Calculated properties

rSCAN run on Ba₂TiRuO₆ (P4/mmm, #123), +1% isotropic strain within the (100) plane (remark: doubtful) finished: net spin moment = 0.20 μ_B/atom